| Compound | Symmetry | Functional | Electron band mass [m₀] |
|---|---|---|---|
| monoclinic Co₃Mn₃Sn₂O₁₆ | Cm, #8 | r²SCAN+U | 11.00 |
| tetragonal Cs₂RbCd₂F₇ | I4/mmm, #139 | r²SCAN | 0.50 |
| monoclinic CuBrCl₄ | C2/c, #15 | r²SCAN+rVV10 | 9.00 |
| tetragonal LiAgInF₆ | P4₂nm, #102 | r²SCAN | 34.00 |
| rhombohedral Rb₄Y₃USe₈ | R3̄m, #166 | r²SCAN+rVV10 | 0.51 |
| tetragonal CrSnF₄ | I4₁md, #109 | r²SCAN+U | 3.10 |
| triclinic La₂CoO₅ | P1, #1 | r²SCAN+U | 1.50 |
| C12H10Co2O11S2 | C2/c | r²SCAN+rVV10 | 5.60 |
| C5H2N4 | Pca21 | r²SCAN+rVV10 | 12.00 |
| orthorhombic C₂H₁₀CrN₂O₄ | P2₁2₁2₁, #19 | r²SCAN+U+rVV10 | 46.00 |
| orthorhombic Ba₂OSe | Pmn2₁, #31 | r²SCAN+rVV10 | 0.49 |
| monoclinic Rb₃SmTb₂S₆ | C2/m, #12 | r²SCAN+rVV10 | 0.54 |